Simulation summary

Formula	Case	Functional	Remark	Result
H2S adsorbed on chlorinated monoclinic HfO2(-111), with 2.3 terminal Cl and 6.9 bridging Cl per nm²	coverage 0.76 per nm², intact	RPA@PBEsol//r²SCAN+rVV10	not checked against measurements	E_slab+ads − E_slab − E_ads,free -0.19 eV
aluminium nitride	V_N–C_N center, most stable configuration on the diffusion path	r2SCAN meta-GGA	a rival form or path lies close; not checked against measurements	lowest eigenvalue of the elastic dipole tensor in charge state 0 (positive for lattice expansion) 1.3 eV; middle principal value of the elastic dipole tensor P_ij at q = 0 (positive = expands the crystal) 4.2 eV; maximum eigenvalue of the elastic dipole tensor P_ij for q = 0 (positive = expansive) 5.8 eV